| crystal | symmetry | theory | ρ [g/cm³] | signed distance to the hull of all other phases (positive above) [meV/atom] | cohesive energy [eV per atom] |
|---|---|---|---|---|---|
| BaMgTe2O7 | Ama2 | r²SCAN+rVV10 | 5.73 | -9 | 4.66 |